Within transition-state theory on r2SCAN+rVV10, the reaction Mo(CO)6 → Mo(CO)5* + CO* at a full inhibitor layer of octylphosphonic acid (bound by OctPO3H2 → PC8H18O3* + ½ H2; 5.4 per nm²), less one molecule per cell, on bare W(110) surface (surface cell area 1.48 nm², p = 10 Pa) (remark: not checked against measurements; from a constrained structure, not a true saddle; the inhibitors move aside, over an unknown barrier; the reference layer relaxed to a lower form; the top may be a constrained point on the way into the layer; with estimated vibrations) is found to have a Arrhenius activation energy of the reaction from the adsorbed state (250 °C) of 4.15 eV, a log10 of the prefactor of the reaction from the adsorbed state in s⁻¹ (250 °C) of 12.1, a log10 of the rate constant of the reaction from the adsorbed state in s⁻¹ (250 °C) of -27.9 and a log10 of the reaction probability per collision (250 °C) of -40.2.
Within RPBE ΔSCF on r2SCAN+rVV10 geometries, a Zn atom (bonded to 2 C, and to 4 Mo of the surface) of intact adsorbed ZnEt2 on pristine Mo(110) (surface coverage 0.89 nm⁻²) (remark: its lab check passed, but had no case like this; its calibration, in a metal, may not carry over; at best metastable, as a reacted form is lower) is found to have a core-level Zn 2p3/2 binding energy (from the Fermi level, calibrated to one measured line) of 1021.19 eV.